Si(111) with a full layer of F, one on each top Si atom, etch step (*Si)3Si• + NF3(g) → (*Si)3SiF + NF2(g) (the dangling bond taking F from NF3), surface unit cell of 1.15 nm² / r2SCAN+rVV10 (remark: this method missed its lab check on barriers; semilocal DFT tends to lower or remove radicals' barriers) / forward activation barrier starting from the adsorbed reactant 0.14 eV / transition state energy with respect to the separated reactants -0.08 eV / energy barrier of the back reaction from the adsorbed products 3.21 eV / overall barrier including desorption (largest rise from any state to a later one) 0.14 eV
a-SiO2 with 4.1 OH groups per nm² after chemisorption of Ru(PhEt)(Et-chd) at a surface O-H site to form O-Ru(PhEt)(Et-chd·H)*, reaction Ru(PhEt)(Et-chd·H)* + H2 → Ru(Et-chd·H)(H2)* + PhEt, 1.45 nm² surface unit cell / optB88-vdW//r2SCAN+rVV10 (remark: not checked against measurements; a lower path may exist; from a constrained structure, not a true saddle; one patch of a glass that a learned potential made; the precursor's own reaction is doubtful; the slab has a lower form) / E_TS − E_IS, with the adsorbed state as initial state (IS) 1.99 eV / E_TS relative to the separated reactants 1.88 eV